Calculated properties

Calculations on a free-standing (101) film of 5 cation layers cut from tetragonal (P42/nmc) Hf0.5Zr0.5O2 (indexed on a 3.6 × 3.6 × 5.2 Å cell, Hf and Zr in alternate planes, at -1.5% biaxial strain, bare) with PBEsol on r2SCAN+rVV10 geometries (remark: not checked against measurements) yield a γ<sub>surf</sub> (mean of both faces, relative to the equally strained crystal) of 1.11 J m⁻², a total energy minus that of the strain-free bulk P21/c structure of 415.4 meV per cation, an E<sub>bulk</sub>(parent crystal, same strain) − E<sub>bulk</sub>(monoclinic P21/c, unstrained) of 113.0 meV per cation and a vacuum level difference between the polar faces (positive minus negative) of -0.06 eV.
Calculations on a free-standing (100) slab of monoclinic (P21/c) HfO<sub>2</sub> with 6 cation layers (double-sided H<sub>2</sub>O adsorption, 4 per side per 27 Å² cell) with r2SCAN+rVV10 (remark: this method missed its lab check) yield a γ<sub>surf</sub> (mean of both faces, relative to the crystal and free H2O at 0 K) of -0.97 J m⁻² and a ΔE per adsorbed H<sub>2</sub>O with respect to the clean film (negative when adsorption is favored) of -1.348 eV.
Calculations on a free-standing (112) film of 16 cation layers cut from tetragonal (P42/nmc) ZrO2 (indexed on a 3.6 × 3.6 × 5.2 Å cell, bare) with one-shot HSE06 on r2SCAN+rVV10 orbitals and geometries (remark: not checked against measurements) yield a γ<sub>surf</sub> (mean of both faces) of 1.53 J m⁻², an E − E(bulk monoclinic P21/c) of 318.0 meV per cation and a ΔE<sub>bulk</sub> of the parent phase relative to the m-phase (P21/c) of 96.6 meV per cation.